LAK on r2SCAN geometries run on amorphous In2O3, O atom (bonded to 3 In; to 4 In without the defect; 1.86 Å from the defect) at interstitial H (charge +1; as a hydroxyl; nearest metals In at 2.4 Å, In at 2.6 Å, In at 2.7 Å, In at 2.9 Å and In at 3.0 Å) (remark: such values missed their lab check; a learned potential made the glass; the sign means little, as η is near 1) finished: ¹⁷O QCC (C_Q) = 4.11 MHz
transition-state theory on r2SCAN+rVV10 run on bare Cu(100) facet, reaction NH3 → NH2* + H* (dissociative adsorption), 1.01 nm² supercell (remark: this method missed its lab check on barriers) finished: log10 r (r in s⁻¹ per free site), from the gas phase at 1 Torr and 200 °C = -2.0, log10 r (r in s⁻¹ per free site), from the gas phase at 1 Torr and 300 °C = -1.2, log10 r (r in s⁻¹ per free site), from the gas phase at 1 Torr and 400 °C = -0.6, log10 of the surface reaction rate constant in s⁻¹, starting from the adsorbed state, at 100 °C = -4.2, log10 of the surface reaction rate constant in s⁻¹, starting from the adsorbed state, at 200 °C = -0.8, log10 of the surface reaction rate constant in s⁻¹, starting from the adsorbed state, at 300 °C = 1.4
r2SCAN+rVV10 run on (001)-oriented tetragonal SrTiO3 with a clean TiO2-terminated surface, etch step *Ti + *OH + HBr(g) → *Ti-Br + H2O(g) (HBr turning OH into H2O, with its Br going to Ti; once the site has reacted with 1 HBr), 1.21 nm² supercell (remark: not checked against measurements; a barrierless path may exist; a higher saddle may lie on the way; the reference surface relaxed to a lower form) finished: overall barrier including desorption (largest rise from any state to a later one) = 0.81 eV
finite-field PBEsol run on β-Si3N4(0001) surface terminated with 6.0 NH2 and 6.0 NH per nm², those unreacted N-H bonds that were held in place (22 per cell) around the step N-H* + SiH3(NiPr2) → N-SiH3* + HNiPr2, 1.5 nm² surface cell (remark: not checked against measurements; each bond is taken as a local mode) finished: total IR intensity of their stretching modes before the reaction step (electric field normal to the surface) = 222 km/mol
DFT-r2SCAN run on Mo3Si (trimolybdenum silicide) (Pm-3n, cubic), vacancy-mediated migration of Ni, Mo-site substitutional–vacancy pair, vacancy also on the Mo site finished: net atomic charge of Ni from Bader analysis, lowest-energy state = -0.13 e, μ(Ni) in the lowest-energy state = 0 μ_B, defect relaxation volume in the ground state = -9.1 Å3, d_min(Ni-Si) in the lowest-energy configuration = 2.50 angstrom, d_min(Ni-Mo) in the lowest-energy configuration = 2.64 angstrom
RPBE run on N DB with three Ga back bonds near the SiO2/GaN interfaces on the polar faces, 0.8 Å into the GaN from interface 2, the N face, (000-1), of GaN against SiO2, total charge 0, reaction: N-H + H′2 → N-H′ + HH′ (remark: one path at one site in one model; not checked against measurements) finished: reactant-state energy measured from the neutral passivated site and a gas-phase H2 molecule at infinite separation = 0.09 eV, E(TS) w.r.t. isolated passivated site (q = 0) + gas-phase H2 = 2.29 eV, energy of the reaction end point, taking the isolated charge-neutral passivated site plus H2(g) as zero = 0.09 eV
HSE06 ΔSCF on r2SCAN geometries run on GaAs (gallium arsenide), Sn atom occupying a Ga lattice site next to an As vacancy defect, charge +2, atom: Ga with 3 As at 2.40 Å, 2.9 Å from the defect (remark: such values missed their lab check, which had only other elements; one k-point can split like atoms by about 0.3 eV) finished: Ga 2p core-level shift relative to the perfect crystal = 0.98 eV
DFT-r2SCAN run on GaN (gallium nitride), B atom occupying a Ga lattice site next to a N interstitial, charge +1, Cs symmetry, local vibrational mode: the 4th highest of 8 (remark: may lie within the host's longitudinal optical band) finished: harm. freq. = 768 cm-1, harmonic frequency ω with nitrogen-15 substituted for the defect's nitrogen-14 atom = 767 cm-1, harmonic vibrational frequency with the defect's ¹¹B replaced by ¹⁰B = 783 cm-1
optB86b-vdW on r2SCAN geometries run on VN (vanadium nitride) (P-6m2, hexagonal), Bi atom occupying a vanadium lattice site, chemical potentials bounded by the elemental phases or spontaneous vacancy formation, competing compounds not considered (remark: not checked against measurements) finished: Bi impurity formation energy in the V-rich limit, referenced to bulk Bi = 9.45 eV, Bi impurity formation energy in the N-rich limit, referenced to bulk Bi = 6.72 eV
RPBE//r2SCAN+rVV10 run on diamond(100)-(2×1), with one H on each dimer atom, etch step Cl2(g) → 2 Cl (near the surface, with no covalent bond to it), with none of the surface's bonds parted (the first reaction of Cl2 near the C-C dimer bond of (*C)2(*CH)CH), 1.01 nm² cell (remark: not checked against measurements; its electronic state is in doubt) finished: energy of reaction, separated reactants to product = 1.47 eV
DFT-PBEsol run on Rh/Pd(111) (single adatom, B step, triangular microfacet) (remark: the same calculation in r2SCAN+rVV10 missed its lab check on barriers; the adatom is metastable, as it's lower once it enters or rearranges the surface) finished: energy barrier for adatom hops across the upper terrace = 0.093 eV, edge-diffusion activation barrier at the lower step edge (hop mechanism) = 0.512 eV, hopping barrier for interlayer transport down the step, measured from the upper-edge site = 0.773 eV, EES (hopping), descent saddle relative to terrace saddle = 0.667 eV, step-descent barrier by exchange, from the upper step edge = 0.077 eV, saddle-point energy for step descent by exchange relative to the terrace-diffusion saddle point = -0.030 eV
r2SCAN+rVV10 run on antipolar orthorhombic (Pbca) ZrO2 with Sr on 6.25% of the cation sites and Ta on 12.5% of the cation sites, stress-free, one quasi-random Zr26Ta4Sr2O64 cell finished: mean Bader charge on Ta atoms = 3.03 e, mean Bader charge on Zr atoms = 2.69 e, mean Bader charge on Sr atoms = 1.59 e, mean Bader charge on O atoms = -1.33 e